Calculated properties

With PET-OMat-S (machine-learned potential), we obtain for the (100) surface plane of tetragonal CuCsBr$_3$ (space group I4/mmm) (3.7 Å thick) a γ$_{surf}$ of 0.1 J/m². Calculations on cubic Au$_4$GeSb$_3$ (space group Pm$\bar{3}$m) with HISS yield a density of electronic states g(E) within roughly 0.4 eV on either side of the Fermi level of 0.361 states/eV per atom. With HSE, we obtain for the (001) surface plane of monoclinic TaZrO$_4$ (space group P2$_1$/c) (7.9 Å thick) (remark: doubtful: it includes the strain energy of another functional's geometry) a γ$_{surf}$ of 1.3 J/m². Calculations on the (010) surface plane of orthorhombic Pt$_6$Mg$_5$Ca (space group Cmmm) (19.1 Å thick) with GGA-PBEsol yield a calculated energy band gap of 0.0 eV. With r2SCAN+D3(BJ), we obtain for a 2D sheet of hexagonal VSe$_2$ (space group P$\bar{6}$m2) (2-layer) an avg. NN distance r$_{NN}$ of 2.489 angstrom, a geometric thickness (center to center of the outermost atoms) of 9.519 angstrom and an average layer spacing d$_{avg}$ of 6.354 angstrom. With GGA-PBEsol, we obtain for the (11$\bar{2}$0) surface plane of trigonal Al$_5$Ni (space group P$\bar{3}$m1) (4.2 Å thick) (remark: doubtful) a density of electronic states g(E) within roughly 0.2 eV on either side of the Fermi level of 0.516 states/eV per atom. Calculations on orthorhombic AlCuNi (space group Cmcm) with GGA-PBEsol yield an atomic volume of 12 Å^3/atom. With HISS, we obtain for the (010) surface of AgCu2AuSn2 (space group Cmcm) (18.9 Å film) a calculated energy band gap of 0.0 eV. With mBEEF, we obtain for orthorhombic CdSiSbAs (space group I2$_1$2$_1$2$_1$) a directionally averaged hole effective mass (harmonic mean) of 0.127 mₑ and a mixing energy relative to CdSiAs$_2$ and CdSiSb$_2$ in the I$\bar{4}$2d structure of 26.24 meV per atom. With DFT-LDA, we obtain for a Mn$_{\mathrm{Si}}$ center in A15 Nb$_3$Si (space group Pm$\bar{3}$n) (with 25% manganese) a density of electronic states g(E) within roughly 0.4 eV on either side of the Fermi level of 0.890 states/eV per atom. Calculations on the (010) surface plane of orthorhombic In$_2$Pd (space group Fddd) (7.4 Å thick) with BEEF-vdW (remark: doubtful: it includes the strain energy of another functional's geometry) yield a γ$_{surf}$ of 0.7 J/m². Calculations on orthorhombic Cu$_2$PdSe$_4$ (space group Imma) with HSE yield a density of electronic states g(E) within roughly 0.4 eV on either side of the Fermi level of 0.451 states/eV per atom. Calculations on the (100) surface plane of CaBe2Ge2-type Pd$_2$SrSb$_2$ (11.6 Å thick) with HSEsol yield a density of electronic states g(E) within roughly 0.2 eV on either side of the Fermi level of 0.366 states/eV per atom. Calculations on Ta3Mo3C4 (space group P4mm) with HSE yield a density of electronic states g(E) within roughly 0.4 eV on either side of the Fermi level of 0.413 states/eV per atom. With DFT-LDA, we obtain for a neutral Si vacancy (next to 4 Si, 1 Ti and 3 V) in TiVSi4 (space group C2/m) (36-atom cell, from the pure elements) (remark: doubtful: it includes the strain energy of another functional's geometry) an energy of formation of 0.6 eV. With r²SCAN, we obtain for triclinic Mo$_4$Ta$_2$C$_5$ (space group P1) an atomic volume of 12 Å^3/atom. With GGA-PBEsol, we obtain for rhombohedral Pd$_2$PtTe$_6$ (space group R$\bar{3}$) an enthalpy of formation of -0.4 eV atom⁻¹. With GGA-PBEsol, we obtain for rhombohedral NiRu$_3$ScY (space group R3m) an atomic volume of 16 Å^3/atom. Calculations on a Fe$_{\mathrm{Si}}$ center in high-pressure clinoenstatite (MgSiO$_3$) (space group C2/c) (with 12.5% iron) with HSE yield a length of lattice vector a of 9.472 angstrom, a b of 8.838 angstrom, a lattice constant c of 5.051 angstrom, a mean dopant-site bond length (CN = 4) of 1.783 angstrom and a volume change per atom of 1.229 %. Calculations on the (100) surface plane of tetragonal RaLi$_2$GeSe$_4$ (space group I$\bar{4}$2m) (10.5 Å thick) with HSE yield a CBM depth below vacuum of 3.6 eV. Calculations on orthorhombic GaIr$_2$Ca$_2$ (space group Immm) with r²SCAN yield an atomic volume of 20 Å^3/atom. Calculations on a neutral C vacancy (next to 2 Ta and 4 Ti) in Ti2TaNbC4 (space group Pmmm) (32-atom cell) with r²SCAN yield a density of electronic states g(E) within roughly 0.4 eV on either side of the Fermi level of 0.292 states/eV per atom. With mBJ, we obtain for V substituting for Zn in rock-salt ZnO (space group Fm-3m) (6.25% V) a calculated largest energy gap near the Fermi level of 2.533 eV and a calculated occupied-unoccupied gap of 0.367 eV. In experiments on undoped ZnO (hexagonal), the band gap is 3.3 eV (4 K, direct). With GGA-PBEsol, we obtain for the (110) surface plane of monoclinic NiMoB$_2$ (space group P2$_1$/m) (11.6 Å thick) a density of electronic states g(E) within roughly 0.2 eV on either side of the Fermi level of 0.443 states/eV per atom. Calculations on the (100) surface plane of tetragonal Ir$_2$LaMg$_4$ (space group P4$_2$/mnm) (12.6 Å thick) with GGA-PBEsol yield a density of electronic states g(E) within roughly 0.2 eV on either side of the Fermi level of 0.471 states/eV per atom. With SCAN+rVV10, we obtain for a neutral Au-on-In antisite in Au2InAl3 (space group P-4m2) (24-atom cell, from the pure elements) (remark: doubtful: it includes the strain energy of another functional's geometry) an energy of formation of 0.5 eV. Calculations on the (0001) surface of AgCu8 (space group R-3) (18.8 Å film) with HSE yield a calculated energy band gap of 0.0 eV. With HISS, we obtain for tetragonal VNb$_8$Be$_6$ (space group P4/mbm) (middle pair) a density of electronic states g(E) within roughly 0.4 eV on either side of the Fermi level of 0.743 states/eV per atom. With SCAN+rVV10, we obtain for the (100) surface plane of tetragonal Ba$_4$As$_2$O (space group I4mm) (5.1 Å thick) (remark: doubtful: it includes the strain energy of another functional's geometry) a γ$_{surf}$ of 0.5 J/m². Calculations on tetragonal MoSnO$_4$ (space group I4$_1$md) with HSE12 (remark: not the ground state) yield a highest spin moment of any atom of 1.327 μB. With optB86b-vdW, we obtain for a (001)-oriented film of Sn$_4$Au (roughly 10 angstroms thick) a work function of 4.5 eV. With r²SCAN, we obtain for a neutral V$_{\mathrm{W}}$ center (site 2 of 2) in monoclinic WHfO$_5$ (space group Pm) (28-atom simulation cell) a calculated largest energy gap near the Fermi level of 0.925 eV and a calculated occupied-unoccupied gap of 0.000 eV.